Relaxed structures from a DFT study of interstitial H in amorphous Sn-Zn oxide (Sn:Zn = 1:1)

They can include metastable forms and reference structures, such as a clean host or a free molecule. Learned potentials proposed many of the starting structures, and made any amorphous part.

A periodic cell (HO93Sn31Zn31, charge +1), relaxed in r2SCAN:
156
Lattice="12.5243 0 0 0 12.5243 0 0 0 12.5243" pbc="T T T"
Zn 4.863 5.587 0.113
Sn 6.006 1.804 0.162
O 7.775 3.086 0.176
O 1.005 6.889 0.203
Zn 1.083 10.383 0.151
Sn 4.212 8.776 0.303
O 6.198 8.883 0.429
Zn 8.261 11.429 0.381
O 9.776 0.266 0.472
O 4.032 1.454 0.551
O 1.469 2.243 0.958
O 10.923 7.468 0.993
Zn 2.58 0.341 1.148
Sn 3.217 3.232 1.17
O 5.174 3.918 1.321
O 4.028 7.007 1.281
Zn 2.099 6.324 1.602
O 11.914 4.827 1.654
Sn 12.306 2.91 1.837
Zn 11.699 9.054 1.824
O 10.152 2.607 2.045
Zn 8.413 3.618 2.03
H 10.324 5.169 2
Sn 9.12 7.381 1.998
O 0.79 10.005 2.021
O 9.351 5.39 2.096
O 8.005 10.647 2.107
O 6.491 1.768 2.166
O 4.357 9.587 2.259
Zn 6.431 9.572 2.252
Sn 10.173 0.637 2.39
O 2.333 4.577 2.372
O 12.182 0.918 2.502
O 7.262 7.672 2.703
O 10.868 11.3 2.739
O 2.375 12.036 2.892
O 10.09 8.846 2.952
O 3.673 2.422 3.204
O 2.16 7.383 3.212
Zn 4.081 7.644 3.188
Sn 0.384 11.559 3.208
Sn 5.632 3.335 3.293
O 8.663 0.285 3.639
Zn 6.694 0.453 3.568
O 7.503 4.039 3.674
Sn 9.206 10.478 3.705
O 0.356 3.245 3.818
Sn 3.779 10.895 3.794
O 5.739 11.312 3.836
Sn 2.547 3.87 4.256
O 4.507 4.591 4.449
O 0.121 9.899 4.538
O 9.134 6.922 4.571
O 12.102 7.014 4.698
O 5.195 7.481 4.72
Sn 7.203 7.619 4.739
Sn 1.238 8.205 4.689
Zn 12.376 4.978 4.787
O 2.996 9.406 4.825
O 7.789 9.532 4.832
O 5.921 1.985 4.858
Zn 8.681 4.981 4.885
Zn 4.081 1.387 5.119
O 0.217 12.444 5.084
Zn 12.243 1.855 5.15
O 1.709 5.292 5.321
O 9.978 11.389 5.342
O 3.604 12.11 5.431
Zn 9.078 0.594 5.62
Zn 6.496 10.768 5.635
O 10.569 4.958 5.711
O 2.619 2.481 5.776
O 10.353 1.943 5.88
Zn 5.087 5.606 5.976
O 7.095 6.013 6.002
Sn 10.605 7.149 6.034
Sn 11.705 10.8 6.111
Zn 1.932 12.139 6.244
O 7.31 12.492 6.174
Zn 3.945 8.365 6.271
Zn 6.731 2.752 6.427
O 10.626 9.116 6.507
O 0.099 3.181 6.59
O 1.822 7.856 6.58
O 5.534 9.441 6.674
Zn 2.028 5.921 7.12
O 0.964 10.58 7.145
Sn 10.697 3.492 7.192
O 8.567 3.739 7.339
O 3.951 6.566 7.288
O 5.856 4.282 7.376
O 9.185 6.768 7.51
Sn 1.786 2.593 7.649
O 1.139 0.684 7.702
O 11.899 7.137 7.768
O 7.846 10.378 7.889
Sn 7.53 5.582 8.045
Zn 0.706 8.576 7.968
O 11.173 11.383 8.035
Zn 9.661 9.875 8.082
O 6.509 1.772 8.155
Sn 7.162 12.329 8.16
O 3.679 2.151 8.375
O 1.746 4.445 8.382
Sn 6.183 9.346 8.54
O 6.266 7.147 8.731
O 11.267 2.303 8.824
O 10.821 4.792 8.866
Sn 0.649 11.613 8.931
Zn 10.623 0.5 8.976
O 8.749 0.587 9
Zn 8.267 2.5 8.951
O 4.126 8.917 9.04
Sn 5.267 3.212 9.062
O 5.711 11.378 9.142
Sn 10.449 6.766 9.152
Sn 4.252 6.805 9.296
O 9.951 8.698 9.552
O 1.136 9.621 9.609
O 2.589 11.948 9.626
O 7.046 4.14 9.657
O 4.223 4.802 9.755
O 2.292 6.613 9.884
O 8.555 6.202 9.966
Zn 3.387 1.199 10.135
Sn 3.094 10.147 10.246
O 1.826 2.441 10.356
Sn 11.246 3.549 10.449
Sn 2.202 4.523 10.387
O 6.939 9.319 10.385
O 12.025 12.486 10.357
O 9.261 2.929 10.567
O 5.177 2.082 10.781
O 11.557 7.258 10.875
Zn 1.152 7.732 10.991
O 0.271 4.708 11.056
Zn 6.168 11.121 11.09
O 4.849 7.319 11.235
Sn 8.226 4.624 11.286
Sn 6.922 7.686 11.498
Sn 10.231 8.839 11.536
O 9.289 10.615 11.499
Zn 0.718 1.313 11.601
O 4.421 10.531 11.684
O 10.213 4.899 11.804
Zn 10.932 11.674 11.755
O 2.384 9.076 11.889
O 11.586 2.35 12.111
O 6.812 0.021 12.21
O 3.128 4.587 12.193
O 6.851 5.788 12.192
Zn 9.548 2.043 12.313
O 11.728 9.92 12.318
O 1.487 12.183 12.306
Sn 11.833 5.928 12.513
O 8.701 7.873 12.481

A periodic cell (HO93Sn31Zn31, charge +1), relaxed in HSE06:
156
Lattice="12.5243 0 0 0 12.5243 0 0 0 12.5243" pbc="T T T"
Sn 6.003 1.791 0.15
Zn 4.86 5.603 0.135
Zn 1.078 10.399 0.149
O 7.754 3.091 0.162
O 0.985 6.876 0.224
Sn 4.197 8.787 0.307
O 6.178 8.895 0.444
Zn 8.267 11.434 0.378
O 9.781 0.267 0.461
O 4.034 1.492 0.567
O 1.464 2.272 0.987
O 10.907 7.461 0.964
Zn 2.567 0.377 1.158
Sn 3.212 3.258 1.174
O 4.014 7.036 1.285
O 5.149 3.963 1.365
O 11.892 4.811 1.639
Zn 2.092 6.341 1.625
Zn 11.687 9.057 1.795
Sn 12.302 2.912 1.859
O 10.154 2.592 2.017
Zn 8.412 3.622 2.025
H 10.32 5.174 1.991
Sn 9.115 7.375 1.967
O 0.764 10.025 2.018
O 6.467 1.781 2.14
O 9.353 5.399 2.092
O 7.992 10.693 2.131
O 4.341 9.603 2.248
Zn 6.432 9.585 2.264
Sn 10.173 0.628 2.371
O 2.333 4.587 2.387
O 12.168 0.916 2.506
O 7.285 7.677 2.702
O 10.86 11.301 2.742
O 10.067 8.844 2.914
O 2.363 12.021 2.888
O 3.654 2.44 3.199
O 2.152 7.383 3.242
Zn 4.069 7.673 3.203
Sn 0.372 11.563 3.209
Sn 5.629 3.339 3.286
Zn 6.702 0.433 3.509
O 8.675 0.329 3.627
O 7.496 4.033 3.672
Sn 9.208 10.462 3.696
O 0.342 3.251 3.82
Sn 3.765 10.885 3.784
O 5.716 11.31 3.833
Sn 2.556 3.888 4.26
O 4.517 4.566 4.475
O 0.143 9.909 4.548
O 9.141 6.92 4.588
O 12.109 7.032 4.723
O 5.228 7.482 4.713
Sn 7.225 7.609 4.73
Sn 1.24 8.214 4.707
O 5.879 1.944 4.803
Zn 12.376 4.988 4.791
O 3.019 9.385 4.805
O 7.782 9.525 4.811
Zn 8.676 4.974 4.912
Zn 4.011 1.363 4.998
O 0.195 12.443 5.078
Zn 12.221 1.867 5.164
O 1.708 5.278 5.334
O 9.975 11.38 5.315
O 3.573 12.099 5.4
Zn 9.086 0.597 5.602
Zn 6.496 10.769 5.631
O 10.585 4.965 5.727
O 2.618 2.49 5.76
O 10.345 1.961 5.913
Zn 5.116 5.602 5.992
O 7.111 6.021 6.019
Sn 10.609 7.151 6.042
Sn 11.696 10.803 6.101
Zn 1.914 12.137 6.239
O 7.316 12.491 6.199
Zn 3.968 8.364 6.276
Zn 6.535 2.648 6.434
O 10.63 9.121 6.491
O 0.106 3.167 6.613
O 1.838 7.863 6.578
O 5.538 9.456 6.698
Zn 2.052 5.919 7.126
O 0.95 10.591 7.138
Sn 10.716 3.512 7.213
O 3.967 6.564 7.302
O 8.631 3.795 7.415
O 5.875 4.254 7.382
O 9.207 6.777 7.508
Sn 1.81 2.6 7.627
O 1.175 0.693 7.717
O 11.894 7.164 7.764
O 7.854 10.365 7.912
Zn 0.711 8.586 7.959
O 11.181 11.39 8.011
Sn 7.565 5.567 8.052
Zn 9.672 9.851 8.083
O 6.504 1.753 8.18
Sn 7.186 12.314 8.171
O 3.69 2.178 8.377
O 1.771 4.429 8.387
Sn 6.193 9.337 8.549
O 6.279 7.133 8.736
O 11.253 2.318 8.837
Zn 8.276 2.505 8.936
O 10.911 4.81 8.868
Sn 0.66 11.615 8.92
Zn 10.633 0.508 8.954
O 8.753 0.587 9.004
Sn 5.276 3.217 9.087
Sn 10.465 6.756 9.145
O 4.142 8.905 9.057
O 5.736 11.37 9.138
Sn 4.273 6.795 9.305
O 9.954 8.676 9.562
O 1.149 9.637 9.59
O 2.59 11.928 9.635
O 7.032 4.136 9.669
O 4.228 4.801 9.759
O 8.594 6.138 9.919
O 2.315 6.598 9.891
Zn 3.382 1.196 10.109
Sn 3.086 10.126 10.235
O 12.028 12.46 10.334
O 1.851 2.447 10.382
Sn 11.245 3.561 10.45
Sn 2.208 4.512 10.388
O 6.926 9.303 10.393
O 9.262 2.945 10.567
O 5.184 2.076 10.789
O 11.554 7.242 10.873
Zn 1.174 7.693 11.014
O 0.28 4.701 11.063
Zn 6.14 11.124 11.084
O 4.847 7.326 11.246
Sn 8.225 4.62 11.271
Sn 6.895 7.705 11.531
Sn 10.236 8.813 11.533
O 9.296 10.581 11.523
Zn 0.716 1.324 11.6
O 4.402 10.513 11.673
Zn 10.931 11.65 11.736
O 10.209 4.899 11.802
O 2.378 9.078 11.886
O 11.591 2.357 12.085
O 6.791 0.007 12.223
O 3.134 4.586 12.191
O 6.862 5.802 12.162
Zn 9.566 2.062 12.317
O 11.731 9.895 12.298
O 1.472 12.204 12.328
Sn 11.828 5.913 12.506
O 8.689 7.873 12.471

A periodic cell (O93Sn31Zn31), relaxed in r2SCAN:
155
Lattice="12.5243 0 0 0 12.5243 0 0 0 12.5243" pbc="T T T"
Sn 11.824 5.89 0.037
Sn 5.991 1.85 0.144
Zn 4.864 5.542 0.117
O 7.811 3.075 0.155
O 0.978 6.915 0.228
Zn 1.089 10.348 0.161
Sn 4.181 8.741 0.302
Zn 8.255 11.43 0.322
O 9.781 0.26 0.443
O 6.171 8.843 0.431
O 4.017 1.411 0.487
O 10.875 7.491 0.907
O 1.497 2.212 0.961
Zn 2.57 0.324 1.136
Sn 3.256 3.188 1.184
O 5.253 3.796 1.254
O 4.009 6.957 1.266
O 12.238 4.834 1.642
Zn 2.029 6.257 1.622
Zn 11.657 9.056 1.793
Sn 12.358 2.911 1.858
Zn 8.51 3.733 1.911
Sn 9.054 7.326 1.927
O 10.232 2.626 1.998
O 0.77 9.965 2.027
O 6.458 1.635 2.128
O 7.84 10.833 2.141
O 4.295 9.568 2.233
O 9.332 5.442 2.289
Zn 6.389 9.501 2.259
Sn 10.214 0.653 2.351
O 2.464 4.564 2.4
O 12.212 0.895 2.497
O 7.238 7.724 2.747
O 10.859 11.287 2.691
O 9.968 8.885 2.799
O 2.353 12.016 2.88
Zn 6.837 12.523 2.96
Zn 4.078 7.563 3.149
O 3.742 2.384 3.18
O 2.151 7.368 3.206
Sn 0.371 11.533 3.201
Sn 5.719 3.204 3.326
O 8.704 0.309 3.59
O 7.587 3.916 3.623
Sn 9.195 10.497 3.68
O 0.421 3.211 3.825
Sn 3.751 10.881 3.78
O 5.707 11.225 3.825
Sn 2.653 3.82 4.267
Zn 9.053 5.053 4.281
O 4.593 4.576 4.42
O 0.072 9.882 4.524
O 9.122 7 4.645
O 12.119 7.013 4.694
O 5.166 7.543 4.685
Sn 1.239 8.216 4.674
Zn 12.457 4.974 4.754
Sn 7.19 7.668 4.792
O 2.944 9.441 4.847
O 7.795 9.586 4.831
O 5.949 2.066 4.995
Zn 12.26 1.841 5.141
O 0.219 12.427 5.074
Zn 4.239 1.346 5.331
O 1.782 5.244 5.315
O 9.982 11.411 5.305
O 3.622 12.091 5.437
Zn 9.028 0.625 5.559
O 10.628 4.949 5.62
Zn 6.482 10.811 5.634
O 10.355 1.934 5.84
O 2.669 2.433 5.786
Zn 5.1 5.595 5.97
Sn 10.622 7.137 6.041
Sn 11.683 10.799 6.106
O 6.965 6.247 6.172
Zn 3.965 8.358 6.232
Zn 1.933 12.132 6.216
O 7.332 12.472 6.21
Zn 6.897 2.857 6.43
O 10.618 9.114 6.514
O 0.114 3.164 6.58
O 1.837 7.836 6.559
O 5.558 9.437 6.673
Sn 10.695 3.495 7.139
Zn 2.055 5.912 7.109
O 0.953 10.574 7.124
O 3.974 6.575 7.296
O 8.593 3.731 7.369
O 5.893 4.318 7.391
O 9.238 6.74 7.52
Sn 1.802 2.583 7.641
O 1.151 0.674 7.686
O 11.933 7.142 7.755
Zn 0.737 8.583 7.945
O 7.855 10.376 7.94
O 11.164 11.384 8.026
Sn 7.549 5.613 8.052
Zn 9.665 9.853 8.104
O 6.549 1.788 8.152
Sn 7.181 12.34 8.183
O 3.704 2.14 8.359
O 1.768 4.435 8.372
Sn 6.169 9.37 8.554
O 11.251 2.293 8.78
O 10.885 4.785 8.827
O 6.292 7.168 8.886
Sn 0.65 11.611 8.913
Zn 10.615 0.498 8.963
Zn 8.286 2.493 8.966
Sn 5.291 3.216 9.037
O 4.116 8.925 9.038
O 8.742 0.563 9.103
Sn 10.496 6.749 9.147
O 5.69 11.406 9.131
Sn 4.246 6.804 9.301
O 9.972 8.675 9.57
O 1.135 9.63 9.587
O 2.587 11.953 9.63
O 7.053 4.142 9.666
O 4.228 4.795 9.75
O 8.612 6.165 9.946
O 2.287 6.599 9.88
Zn 3.411 1.199 10.129
Sn 3.075 10.145 10.248
O 1.829 2.424 10.326
O 12.023 12.472 10.338
Sn 11.278 3.541 10.412
Sn 2.211 4.505 10.386
O 6.899 9.373 10.412
O 9.292 2.951 10.547
O 5.19 2.087 10.756
O 11.578 7.211 10.868
O 0.283 4.71 11.044
Zn 1.137 7.688 10.998
Zn 6.112 11.161 11.09
O 4.799 7.321 11.243
Sn 8.24 4.625 11.273
Sn 6.867 7.685 11.442
O 9.308 10.554 11.539
Zn 0.73 1.289 11.586
Sn 10.248 8.77 11.562
O 4.392 10.523 11.697
Zn 10.944 11.635 11.73
O 10.221 4.865 11.85
O 2.367 9.052 11.87
O 11.611 2.328 12.046
O 6.828 5.782 12.146
O 6.791 0.034 12.213
O 3.139 4.544 12.196
Zn 9.591 2.043 12.278
O 11.749 9.895 12.287
O 1.46 12.154 12.312
O 8.645 7.833 12.431

A periodic cell (O93Sn31Zn31), relaxed in HSE06:
155
Lattice="12.5243 0 0 0 12.5243 0 0 0 12.5243" pbc="T T T"
Sn 11.815 5.871 0.025
Sn 5.984 1.851 0.15
O 7.797 3.082 0.148
Zn 4.859 5.549 0.13
O 0.958 6.891 0.242
Zn 1.081 10.357 0.158
Sn 4.169 8.745 0.303
Zn 8.259 11.444 0.312
O 9.789 0.261 0.431
O 6.151 8.842 0.445
O 4.016 1.434 0.514
O 10.861 7.478 0.882
O 1.491 2.229 0.996
Zn 2.552 0.346 1.144
Sn 3.252 3.199 1.191
O 5.239 3.808 1.277
O 3.993 6.976 1.267
O 12.219 4.809 1.617
Zn 2.022 6.266 1.643
Zn 11.65 9.05 1.765
Sn 12.367 2.911 1.904
Zn 8.52 3.739 1.902
Sn 9.053 7.327 1.903
O 10.248 2.608 1.974
O 0.748 9.976 2.022
O 6.441 1.643 2.126
O 7.85 10.84 2.143
O 4.282 9.575 2.224
Sn 10.222 0.64 2.329
O 9.326 5.457 2.288
Zn 6.391 9.51 2.267
O 2.457 4.559 2.413
O 12.206 0.889 2.514
O 7.261 7.727 2.745
O 10.858 11.282 2.685
O 9.961 8.876 2.78
O 2.342 11.991 2.875
Zn 6.846 0.009 2.965
O 3.747 2.402 3.198
O 2.145 7.363 3.236
Zn 4.067 7.596 3.159
Sn 0.363 11.526 3.203
Sn 5.726 3.217 3.321
O 8.724 0.321 3.57
O 7.583 3.931 3.603
Sn 9.199 10.481 3.659
O 0.41 3.213 3.844
Sn 3.744 10.876 3.771
O 5.695 11.224 3.812
Sn 2.679 3.841 4.274
Zn 9.062 5.063 4.274
O 4.607 4.581 4.426
O 0.092 9.882 4.532
O 9.132 7.003 4.665
O 12.131 7.018 4.734
O 5.194 7.561 4.678
Sn 1.241 8.219 4.694
Zn 12.466 4.969 4.795
Sn 7.209 7.662 4.782
O 2.959 9.43 4.831
O 7.794 9.579 4.806
O 5.948 2.078 4.981
O 0.206 12.416 5.07
Zn 12.247 1.839 5.158
Zn 4.221 1.352 5.254
O 1.794 5.23 5.335
O 9.989 11.383 5.274
O 3.605 12.098 5.4
Zn 9.045 0.602 5.539
O 10.633 4.948 5.635
Zn 6.484 10.803 5.626
O 2.678 2.453 5.779
O 10.347 1.938 5.856
Zn 5.119 5.606 5.981
Sn 10.626 7.136 6.055
Sn 11.682 10.793 6.098
O 6.976 6.267 6.181
Zn 3.985 8.368 6.238
Zn 1.927 12.131 6.206
O 7.343 12.461 6.218
Zn 6.86 2.85 6.451
O 10.633 9.111 6.517
O 0.11 3.154 6.601
O 1.844 7.845 6.563
O 5.551 9.464 6.702
Sn 10.689 3.496 7.142
Zn 2.077 5.915 7.122
O 0.947 10.586 7.117
O 3.982 6.584 7.311
O 8.597 3.743 7.381
O 5.903 4.328 7.41
O 9.248 6.734 7.52
Sn 1.82 2.593 7.619
O 1.186 0.685 7.694
O 11.921 7.15 7.764
Zn 0.73 8.585 7.943
O 7.855 10.369 7.961
O 11.174 11.388 7.999
Sn 7.558 5.612 8.053
Zn 9.669 9.839 8.106
O 6.541 1.782 8.164
Sn 7.188 12.335 8.18
O 3.707 2.17 8.368
O 1.784 4.421 8.379
Sn 6.172 9.371 8.569
O 11.217 2.303 8.776
O 10.904 4.787 8.817
Zn 10.62 0.496 8.944
O 6.294 7.169 8.886
Sn 0.663 11.614 8.898
Zn 8.285 2.49 8.964
O 8.742 0.559 9.084
Sn 5.297 3.222 9.055
Sn 10.495 6.737 9.145
O 4.125 8.918 9.059
O 5.71 11.409 9.13
Sn 4.26 6.797 9.31
O 9.967 8.655 9.576
O 1.144 9.648 9.569
O 2.586 11.936 9.64
O 7.045 4.139 9.671
O 4.228 4.794 9.754
O 8.624 6.126 9.915
O 2.306 6.583 9.888
Zn 3.406 1.202 10.111
Sn 3.065 10.127 10.242
O 12.025 12.443 10.31
O 1.848 2.429 10.354
Sn 11.266 3.549 10.397
Sn 2.214 4.492 10.389
O 6.881 9.364 10.424
O 9.283 2.964 10.545
O 5.195 2.093 10.771
O 11.567 7.195 10.865
O 0.279 4.705 11.028
Zn 1.153 7.649 11.02
Zn 6.079 11.176 11.088
Sn 8.233 4.622 11.259
O 4.798 7.325 11.25
Sn 6.848 7.699 11.467
Zn 0.721 1.297 11.58
Sn 10.247 8.751 11.556
O 9.316 10.529 11.555
O 4.372 10.505 11.69
Zn 10.948 11.613 11.712
O 10.211 4.866 11.839
O 2.361 9.049 11.868
O 11.604 2.324 11.988
O 6.833 5.792 12.123
O 6.772 0.034 12.226
O 3.138 4.534 12.197
Zn 9.609 2.06 12.278
O 11.748 9.869 12.268
O 1.436 12.169 12.329
O 8.635 7.835 12.424

A periodic cell (HO93Sn31Zn31, charge +1), relaxed in r2SCAN:
156
Lattice="12.5243 0 0 0 12.5243 0 0 0 12.5243" pbc="T T T"
Sn 11.826 5.864 0.032
Sn 5.948 1.858 0.146
Zn 4.855 5.526 0.097
O 0.961 12.149 0.061
O 7.804 3.056 0.153
O 0.964 6.915 0.235
Zn 1.095 10.219 0.226
Sn 4.185 8.722 0.303
Zn 8.276 11.512 0.35
O 9.867 0.207 0.433
O 3.931 1.366 0.442
O 6.171 8.834 0.424
O 1.449 2.227 0.946
O 10.869 7.487 0.886
Zn 2.419 0.357 1.116
Sn 3.232 3.176 1.169
O 5.238 3.75 1.204
O 4.008 6.936 1.258
Zn 2.028 6.256 1.623
O 12.215 4.836 1.655
Sn 12.334 2.921 1.899
Zn 8.495 3.739 1.892
Sn 9.026 7.319 1.912
Zn 11.659 8.98 1.882
O 10.21 2.613 1.961
O 6.414 1.61 2.121
O 0.768 9.882 2.082
O 7.865 10.827 2.126
O 4.277 9.55 2.216
O 9.329 5.44 2.274
Zn 6.387 9.51 2.251
Sn 10.204 0.655 2.378
O 2.449 4.554 2.385
O 12.186 0.923 2.589
O 7.225 7.73 2.745
O 10.859 11.278 2.676
O 9.953 8.856 2.813
O 2.325 11.988 2.841
Zn 6.823 12.514 2.966
Zn 4.087 7.536 3.145
O 3.733 2.386 3.154
O 2.163 7.341 3.22
Sn 0.356 11.508 3.203
Sn 5.711 3.192 3.319
O 8.683 0.313 3.587
O 7.576 3.915 3.601
Sn 9.197 10.483 3.683
Sn 3.739 10.871 3.747
O 0.426 3.226 3.839
O 5.708 11.182 3.788
Sn 2.652 3.824 4.256
Zn 9.054 5.043 4.269
O 4.595 4.579 4.397
O 0.055 9.87 4.537
O 9.11 6.984 4.646
O 12.116 7.018 4.689
O 5.164 7.547 4.685
Sn 1.243 8.215 4.671
Zn 12.461 4.986 4.764
Sn 7.189 7.67 4.794
O 2.934 9.45 4.841
O 7.798 9.586 4.837
O 5.954 2.06 4.988
Zn 12.257 1.823 5.127
O 0.229 12.409 5.082
Zn 4.247 1.34 5.332
O 1.788 5.236 5.324
O 9.991 11.423 5.285
O 3.631 12.086 5.399
Zn 9.018 0.623 5.559
O 10.63 4.949 5.619
Zn 6.461 10.807 5.615
O 10.341 1.943 5.8
O 2.687 2.434 5.769
Zn 5.099 5.594 5.956
Sn 10.616 7.137 6.035
Sn 11.68 10.803 6.112
O 6.95 6.271 6.193
Zn 3.966 8.364 6.223
Zn 1.946 12.104 6.195
O 7.325 12.453 6.204
Zn 6.899 2.87 6.416
O 10.599 9.118 6.501
O 0.113 3.131 6.581
O 1.845 7.833 6.557
O 5.559 9.445 6.678
Sn 10.69 3.482 7.122
Zn 2.069 5.912 7.11
O 0.956 10.57 7.13
O 3.987 6.58 7.295
O 8.588 3.734 7.359
O 5.889 4.323 7.381
O 9.231 6.757 7.522
Sn 1.818 2.578 7.612
O 1.219 0.655 7.687
O 11.921 7.163 7.756
Zn 0.738 8.586 7.935
O 7.865 10.385 7.992
O 11.161 11.383 8.029
O 6.548 1.794 8.137
Sn 7.552 5.613 8.05
Zn 9.678 9.838 8.093
Sn 7.165 12.347 8.175
O 3.711 2.135 8.357
O 1.777 4.423 8.363
Sn 6.169 9.381 8.559
O 11.197 2.28 8.767
O 10.883 4.79 8.809
O 6.307 7.195 8.926
Sn 0.647 11.623 8.905
Zn 10.582 0.47 9.027
Zn 8.288 2.488 8.953
Sn 5.294 3.221 9.026
O 4.123 8.927 9.035
O 8.71 0.55 9.136
Sn 10.488 6.752 9.142
O 5.664 11.416 9.127
Sn 4.255 6.799 9.292
O 9.951 8.684 9.609
O 1.131 9.632 9.584
O 7.045 4.154 9.656
O 4.234 4.795 9.755
O 2.52 11.97 9.809
O 8.61 6.164 9.948
O 2.293 6.593 9.861
Zn 3.434 1.206 10.13
Sn 3.059 10.117 10.235
O 1.857 2.426 10.336
O 12.047 12.513 10.31
Sn 11.25 3.544 10.389
Sn 2.211 4.504 10.373
O 6.92 9.418 10.432
O 9.268 2.951 10.545
O 5.195 2.083 10.75
H 8.433 10.188 10.846
O 11.603 7.207 10.856
O 0.277 4.692 11.037
Zn 1.147 7.642 10.988
Zn 6.009 11.247 11.092
O 4.793 7.334 11.233
Sn 8.227 4.616 11.271
Sn 6.864 7.679 11.424
O 9.135 10.478 11.471
Zn 0.742 1.384 11.557
Sn 10.305 8.726 11.592
O 4.349 10.52 11.707
O 10.215 4.875 11.83
O 2.353 9.035 11.873
O 11.575 2.32 12.01
O 6.821 5.782 12.145
Zn 11.447 11.862 12.06
O 6.793 0.054 12.208
O 3.12 4.543 12.19
Zn 9.578 2.017 12.269
O 8.646 7.845 12.417
O 11.655 9.945 12.357

A periodic cell (HO93Sn31Zn31, charge +1), relaxed in HSE06:
156
Lattice="12.5243 0 0 0 12.5243 0 0 0 12.5243" pbc="T T T"
Sn 11.818 5.845 0.021
O 0.963 12.16 0.041
O 7.795 3.066 0.147
Zn 4.846 5.532 0.109
Sn 5.938 1.866 0.156
O 0.945 6.892 0.248
Zn 1.081 10.229 0.22
Sn 4.175 8.726 0.304
Zn 8.275 11.526 0.342
O 9.873 0.207 0.422
O 6.153 8.831 0.435
O 3.929 1.387 0.472
O 10.857 7.477 0.863
O 1.439 2.24 0.976
Zn 2.4 0.371 1.128
Sn 3.227 3.183 1.176
O 5.226 3.756 1.219
O 3.993 6.956 1.26
O 12.199 4.81 1.631
Zn 2.021 6.263 1.643
O 10.235 2.594 1.945
Sn 12.347 2.921 1.95
Zn 8.51 3.742 1.885
Sn 9.025 7.317 1.888
Zn 11.643 8.984 1.853
O 6.401 1.621 2.12
O 0.742 9.895 2.073
O 7.869 10.836 2.129
O 4.268 9.56 2.209
O 9.326 5.454 2.274
Zn 6.391 9.513 2.257
Sn 10.218 0.641 2.355
O 2.44 4.546 2.396
O 12.186 0.911 2.597
O 7.247 7.728 2.743
O 10.859 11.272 2.674
O 9.941 8.85 2.791
O 2.312 11.961 2.837
Zn 6.832 0.003 2.971
O 3.739 2.405 3.17
O 2.154 7.338 3.247
Zn 4.074 7.571 3.155
Sn 0.348 11.499 3.209
Sn 5.719 3.203 3.315
O 8.706 0.324 3.565
O 7.572 3.93 3.581
Sn 9.196 10.47 3.663
Sn 3.735 10.868 3.74
O 5.694 11.191 3.783
O 0.419 3.225 3.862
Sn 2.678 3.845 4.263
Zn 9.063 5.054 4.262
O 4.61 4.584 4.402
O 0.077 9.869 4.544
O 9.12 6.988 4.665
O 12.13 7.021 4.731
O 5.192 7.563 4.68
Sn 1.247 8.215 4.692
Zn 12.474 4.979 4.813
Sn 7.207 7.663 4.784
O 2.951 9.436 4.822
O 7.792 9.579 4.81
O 5.952 2.071 4.975
O 0.212 12.397 5.078
Zn 12.243 1.82 5.151
Zn 4.23 1.345 5.262
O 1.804 5.224 5.343
O 9.994 11.393 5.258
O 3.609 12.093 5.363
Zn 9.035 0.601 5.539
O 10.634 4.949 5.634
Zn 6.465 10.8 5.611
O 10.334 1.948 5.817
O 2.695 2.454 5.761
Zn 5.119 5.606 5.967
Sn 10.619 7.136 6.05
Sn 11.677 10.794 6.104
O 6.962 6.292 6.204
Zn 3.988 8.373 6.229
Zn 1.937 12.108 6.186
O 7.337 12.445 6.216
Zn 6.863 2.862 6.438
O 10.612 9.114 6.504
O 0.109 3.126 6.602
O 1.852 7.843 6.562
O 5.552 9.472 6.71
Sn 10.682 3.486 7.126
Zn 2.09 5.916 7.124
O 0.95 10.582 7.12
O 3.996 6.589 7.311
O 8.59 3.747 7.371
O 5.898 4.332 7.399
O 9.241 6.751 7.523
Sn 1.835 2.591 7.591
O 1.246 0.67 7.69
O 11.91 7.172 7.765
Zn 0.733 8.59 7.934
O 7.864 10.378 8.011
O 11.171 11.385 8.002
Sn 7.562 5.611 8.052
Zn 9.681 9.828 8.098
O 6.542 1.788 8.153
Sn 7.175 12.342 8.176
O 3.714 2.167 8.361
O 1.791 4.411 8.371
Sn 6.172 9.383 8.576
O 11.161 2.294 8.76
O 10.905 4.795 8.799
O 6.307 7.195 8.931
Sn 0.665 11.627 8.887
Zn 10.592 0.469 9
Zn 8.288 2.486 8.951
Sn 5.299 3.228 9.043
O 8.714 0.546 9.118
Sn 10.489 6.742 9.141
O 4.134 8.923 9.061
O 5.688 11.418 9.133
Sn 4.268 6.793 9.303
O 9.95 8.665 9.614
O 1.141 9.652 9.567
O 7.036 4.155 9.66
O 4.233 4.796 9.76
O 2.535 11.951 9.787
O 8.624 6.127 9.918
O 2.31 6.578 9.868
Zn 3.431 1.208 10.103
Sn 3.05 10.104 10.233
O 12.056 12.49 10.276
O 1.879 2.431 10.363
Sn 11.236 3.553 10.372
Sn 2.214 4.492 10.377
O 6.912 9.404 10.443
O 9.258 2.967 10.541
O 5.195 2.092 10.766
O 11.594 7.193 10.854
H 8.407 10.151 10.876
O 0.274 4.686 11.023
Zn 1.163 7.605 11.01
Zn 5.983 11.263 11.096
O 4.79 7.338 11.242
Sn 8.221 4.615 11.258
Sn 6.843 7.689 11.447
O 9.115 10.442 11.489
Zn 0.736 1.398 11.554
Sn 10.299 8.705 11.585
O 4.334 10.503 11.702
O 10.207 4.875 11.821
O 11.563 2.308 11.942
O 2.346 9.035 11.872
Zn 11.45 11.853 12.026
O 6.823 5.789 12.121
O 6.772 0.06 12.225
O 3.117 4.534 12.193
Zn 9.591 2.032 12.263
O 11.641 9.933 12.334
O 8.637 7.834 12.409
